Calculated properties

r2SCAN meta-GGA run on cubic Ga4As3N in P-43m, (1 1 0) facet finished: E_surf = 0.53 J m-2
r2SCAN+rVV10 run on orthorhombic MgZn2O3 in Cmc21, (1 1 0) facet finished: E_surf = 1.44 J m-2
r2SCAN meta-GGA run on kappa-Co3AlC in Pm-3m, (310) surface finished: E_surf = 2.31 J m-2
r2SCAN meta-GGA run on triclinic TlSnS3 in P-1, (1 -2 1) facet finished: E_surf = 0.25 J m-2
r2SCAN+rVV10 run on Y3GaO in Cmcm, (130) surface finished: E_surf = 1.24 J m-2
r2SCAN meta-GGA run on tetragonal MgAl2Te4 in I-4, (1 0 1) facet finished: E_surf = 0.47 J m-2
r2SCAN meta-GGA run on MnFe4Ga in P-1, (12-2) surface finished: E_surf = 2.04 J m-2
r2SCAN meta-GGA run on tetragonal YAg16Ga7B8S32 in I-4, (1 0 2) facet finished: E_surf = 0.40 J m-2
r2SCAN+rVV10 run on monoclinic Li4PdCrO6 in C2, (0 0 1) facet finished: E_surf = 1.19 J m-2
r2SCAN meta-GGA run on Nowotny phase Nb5Si3N, (11-22) facet finished: E_surf = 2.17 J m-2
r2SCAN meta-GGA run on ScMn2Al5 in I4/mmm, (001) surface finished: E_surf = 1.53 J m-2
r2SCAN meta-GGA run on tetragonal magnesium indium sulfide (MgIn2S4) in P4122, (0 0 1) facet finished: E_surf = 0.56 J m-2
r2SCAN+rVV10 run on cubic Sc6Ru7Al16 in Fm-3m, (3 1 1) facet finished: E_surf = 2.10 J m-2
r2SCAN meta-GGA run on Sr2InRuO6 in P21/c, (100) surface finished: E_surf = 1.52 J m-2
r2SCAN meta-GGA run on triclinic Fe4Ni3 in P-1, (2 2 1) facet finished: E_surf = 2.29 J m-2
r2SCAN meta-GGA run on monoclinic CuSn2Sb3 in Cc, (0 0 1) facet finished: E_surf = 0.53 J m-2